| compound | symmetry | functional | result |
|---|---|---|---|
| Ca2 Cl3 Cu1 K1 O2 | Amm2, No. 38 | r2SCAN | maximum atomic magnetic moment μ_max 0.51 Bohr magnetons; μ_0M 0.00 T; energy advantage of parallel spin alignment over the best alternative arrangement -91 meV per magnetic atom |
| Be1 Cl4 Li2 | I4̄2m, No. 121 | DD-r2SCANH | excess of the smallest direct bandgap over the fundamental bandgap at the DD-r2SCANH level 0.06 eV |
| Be1 F3 Na1 | Pnma, No. 62 | r2SCAN+rVV10 | formation energy -3.3 eV/atom |
| Cl2 I2 Nb1 | Immm, No. 71 | rev-vdW-DF2 | magnetic moment 0.0 μ_B/atom |
| B6 Co4 O13 | I4̄3m, No. 217 | r2SCAN+U | maximum atomic magnetic moment μ_max 2.52 Bohr magnetons; μ_0M 0.00 T; energy advantage of parallel spin alignment over the best alternative arrangement -13 meV per magnetic atom |
| Al2 Fe1 Ni3 | P3̄m1, No. 164 | r2SCAN | maximum atomic magnetic moment μ_max 3.06 Bohr magnetons; μ_0M 0.00 T; Fermi-level spin polarization magnitude 0.0 %; energy advantage of parallel spin alignment over the best alternative arrangement -43 meV per magnetic atom |
| Cl1 F3 Th1 | C2/m, No. 12 | the Bethe-Salpeter equation (on r2SCAN's bands) | E_b^BSE (lowest singlet exciton) 1.912 eV; first bright exciton energy above S_1 159 meV; total oscillator strength f_tot of the first bright exciton 0.49 per nm³; lowest bright exciton oscillator strength for optimally polarised light 1.5 per nm³; E(S_1) − E(T_1) 79.0 meV |
| Be1 Ca1 H1 P1 | P3m1, No. 156 | r2SCAN+rVV10 | calculated direct band gap 2.49 eV |
| Ni1 Rh1 Sc2 | Fm3̄m, No. 225 | r2SCAN | crystal density 6.47 g/cm3; energy above the convex hull of competing phases 20 meV/atom; cohesive energy E_c 5.29 eV/atom; total density of states (TDOS) at E_F 0.61 per eV per atom |
| Br2 Li4 Pd1 | R3̄m, No. 166 | optB86b-vdW | formation energy -0.9 eV/atom |
| NaZn(CO₃)(OH) | Pc, No. 7 | DD-r2SCANH with spin-orbit coupling | excess of the smallest direct bandgap over the fundamental bandgap at the DD-r2SCANH level 0.00 eV |
| Cl1 Tl1 | P2₁3, No. 198 | an optimally tuned hybrid (PBE-based, with a spin-orbit correction) | calculated band gap indirectness (E_dir − E_g) from the optimally tuned hybrid 0.10 eV |
| Bi1 La1 Pd1 Sb1 | P4/nmm, No. 129 | r2SCAN | calculated band gap 0.0 eV |
| Ni2 Sb3 V1 | Cmcm, No. 63 | r2SCAN+rVV10 | mean atomic volume 18 A^3/atom |
| AgMg3InS5 | C2/m | r2SCAN | crystal density 4.06 g/cm3; cohesive energy E_c 3.71 eV/atom |
| Pt5 Sc3 | P4/mmm, No. 123 | PBE | formation energy -1.1 eV/atom |